First-principles data

With ωB97M-V/SMD//B3LYP-D4 with no outer waters, we obtain for the uncharged aqueous species [RuF4(H2O)2] (geometry: octahedral, multiplicity: 3) an intrinsic atomic orbital (IAO) charge of the Ru atom of 1.89 e, a mean IAO partial charge on the F ligands of -0.59 e, an average net charge per water ligand from IAO population analysis of 0.23 e, an IAO partial charge of the most positively charged hydrogen atom of 0.456 e and a Ru atomic spin density of 1.67.